Calculated properties

- the reaction PCH3* → CH3* + P* on Al/Cu-terminated θ-CuAl2(101): rev-vdW-DF2 TS C···P distance (bond cleavage) 2.31 angstrom, rigid-slab imaginary frequency at the first-order saddle point, given as a positive number 347 cm⁻¹, net adsorbate charge at the transition state from Bader analysis -1.73 e, ZPE correction to the forward barrier -0.07 eV